Simulation summary

Calculations on a free-standing (101) slab of tetragonal (P42/nmc) Hf0.5Zr0.5O2 with 6 cation layers (indexed on a 3.6 × 3.6 × 5.2 Å cell, Hf and Zr in alternate planes, bare, doped with 1 Ce for Hf per 45 Å² cell, dopants in the second cation layer) with PBEsol on r2SCAN+rVV10 geometries (remark: not checked against measurements) yield a solution energy per Ce, taking up fluorite CeO2 and giving off monoclinic HfO2 of 0.248 eV per Ce and a change in vacuum-level offset upon doping (face nearer the dopants minus far face) of -0.04 eV.